First-principles data

Task: estimate the SevenNet-0 (machine-learned potential) result for NaLaSn2O6 in I-42m.
Answer: heat of formation -2.12 eV per atom

Q: What does PET-OMat-S (machine-learned potential) give for LiNiP in P4/nmm?
A: The heat of formation is -0.63 eV per atom.

Task: estimate the PBEsol result for InAlO$_{3}$ in #155.
Answer: heat of formation -2.32 eV per atom

Task: estimate the PBE result for Zr$_{2}$CN in #166 (remark: doubtful: it includes the strain energy of another functional's geometry).
Answer: heat of formation -1.51 eV per atom

Task: estimate the PBEsol result for rhombohedral lanthanum aluminate.
Answer: heat of formation -3.45 eV per atom
Experiment gives it a formation enthalpy of -3588 kJ/mol for La2Al2O6 (298 K).

Q: What does PBE+D3(BJ) give for a sheet of AlB3N4 (remark: doubtful: it includes the strain energy of another functional's geometry)?
A: The heat of formation is -0.88 eV per atom.

Q: What does LDA give for GeSc$_{2}$Se$_{2}$S$_{2}$ in #44 (remark: doubtful: it includes the strain energy of another functional's geometry)?
A: The heat of formation is -1.34 eV per atom.

Q: What does PBE give for rock-salt niobium carbide?
A: The heat of formation is -0.61 eV per atom.
When it is measured, the formation enthalpy is -140.6 kJ/mol (298.15 K).

Task: estimate the LDA result for L11 CuNi in R-3m.
Answer: heat of formation 0.02 eV per atom

Q: What does PBEsol give for CuSn$_{4}$ in #68?
A: The heat of formation is -0.03 eV per atom.

Q: What does PET-OMat-S (machine-learned potential) give for ZrMoTi$_{6}$S$_{16}$ in #71?
A: The heat of formation is -1.10 eV per atom.

Task: estimate the LDA result for InGa$_{2}$Al$_{2}$Sb$_{5}$ in #160 (remark: doubtful: it includes the strain energy of another functional's geometry).
Answer: heat of formation -0.12 eV per atom

Q: What does PBE give for AgCu$_{2}$Sn in #11?
A: The heat of formation is 0.04 eV per atom.

Task: estimate the PBE result for Co$_{3}$Pt$_{2}$Ni$_{2}$ in #139.
Answer: heat of formation -0.03 eV per atom

Task: estimate the LDA result for AgInCl4 in No. 12 (remark: doubtful: it includes the strain energy of another functional's geometry).
Answer: heat of formation -1.02 eV per atom

Q: What does PBE give for NaLi3Nb4O12 in R3 (remark: doubtful: it includes the strain energy of another functional's geometry)?
A: The heat of formation is -2.55 eV per atom.